Simulation summary

HfOS (P4/nmm); HSE06; theoretical least direct gap: 1.99 eV; theoretical band gap with spin-orbit coupling: 1.87 eV; theoretical least direct gap with spin-orbit coupling: 1.87 eV